Calculated properties

compound	symmetry	system	functional	m_e* [m_e]
Ag3BrI2	Imm2	-	HSE06	0.22
Te2I	C2/m	-	r²SCAN+D3(BJ)	0.28
NbSe2Cl2	-	2D slab, +2% uniaxial strain in its plane, at right angles to a shortest lattice vector	GLLB-SC	1.52
C4H12Si	Pnma	-	r²SCAN+rVV10	0.58